organosilicate glass (SiCOH) with CH3/Si = 1 (Si22C22O33H66 model), reaction Si-O + CH3OH → Si-OCH3 + H-O of one molecule with one Si-O bond, attack on Si bonded to 4 O, cleaving one 1.63 Å bond to O that bridges 2 Si at 128°, site chosen for low product energy | r²SCAN on r²SCAN+rVV10 geometries (remark: barely checked against measurements; the glass is a bond-switching model; probably about 0.2 eV too low, to judge by coupled cluster on molecules) | energy of the transition state with respect to the separated reactants (free molecule and glass): 2.00 eV | E_act with respect to the molecule's most favorable state next to the bond: 1.75 eV